{"formula": "magnesium zinc oxide MgZn3O4", "sg": "P-43m, No. 215", "xc": "DFT (r2SCAN)", "ΔH_f [eV/atom]": -1.94}
{"formula": "β-Nb2C", "xc": "DFT (r2SCAN)", "ΔH_f [eV/atom]": -0.57, "experimental value": "Nb2C (phase not stated): formation enthalpy -195 kJ/mol (298 K)"}
{"formula": "AlB31N32", "sg": "P-43m, No. 215", "xc": "DFT (r2SCAN)", "ΔH_f [eV/atom]": -1.28}
{"formula": "W8Sb16O47S", "sg": "P1", "xc": "r²SCANh", "ΔH_f [eV/atom]": -1.75}
{"formula": "In2Al4As6H", "sg": "P1, No. 1", "xc": "r²SCAN+rVV10", "ΔH_f [eV/atom]": -0.34}
{"formula": "2H-TaSe2", "sg": "P63/mmc", "xc": "r²SCAN+D4", "ΔH_f [eV/atom]": -0.94}
{"formula": "rubidium lead bromide Rb2PbBr4", "sg": "Pbam, No. 55", "xc": "r²SCAN+rVV10", "ΔH_f [eV/atom]": -1.60}
{"formula": "barium gallium niobium oxide Ba2GaNbO6", "sg": "Fm-3m, No. 225", "xc": "DFT (r2SCAN)", "ΔH_f [eV/atom]": -2.94}